Formula  Space group  Case  Functional  Result
pyroxene-type BiGaO3(012) slab  -  2 O termination above BiGa, from the bulk band edges  DFT-HSE06  CBM depth below vacuum 3.91 eV
Y5Al4(001) slab  #12  half a layer of Y termination above Al  DFT-r2SCAN  E_vac − E_F 3.06 eV